Calculated properties

Within r²SCAN+rVV10, the (001) surface of α-PbO2-type (Pbcn) GeO2 (with water at a chemical potential of -1.0 eV from a free molecule's energy at 0 K, lowest termination found) (remark: not checked against measurements) is found to have a water coverage of 10.9 H2O per nm².
the (10-10) surface of α (corundum, R-3c) Ga2O3 (Δμ_H2O = -1.0 eV relative to a free H2O molecule at 0 K, lowest-energy termination found) was studied in r²SCAN+rVV10 (remark: not checked against measurements), where its water coverage equals 10.4 H2O per nm².